We ran HSE on B on C's site next to Be on C's site in C in Fd-3m (charge 0, spin 1/2, about Cs symmetry, nucleus: C with 3 C at 1.50 to 1.52 Å and 1 Be at 1.68 Å, with the most spin) (remark: probably depends on the cell's size) and found that its ¹³C isotropic hyperfine parameter a_iso is 45.1 MHz, its axial component b of the carbon-13 hyperfine tensor (A∥ = a + 2b) is 31.0 MHz, its site spin magnetisation (Voronoi-cell integration) is 0.240 electrons, its s contribution to the site's PAW-sphere spin magnetisation is 0.012 electrons and its spin-up minus spin-down p occupation in the atom's PAW sphere is 0.166 electrons.
When a defect pair of oxygen-site carbon and hydrogen in an interstitial position (C_O–Hᵢ) in polar orthorhombic HfO₂ in No. 29 (S = 1/2 center of charge 0 and roughly C1 symmetry, on the O site coordinated by 3 Hf at 2.10 Å on average) is calculated with PBEsol on HSE06 geometries (remark: this charge is never the stable one; the electron may be partly the host's own), the net spin magnetization summed over all C sites is 0.60 electrons, the net spin magnetization summed over all H sites is 0.05 electrons, the net spin magnetization summed over all Hf sites is 0.12 electrons and the net spin magnetization summed over all O sites is 0.23 electrons.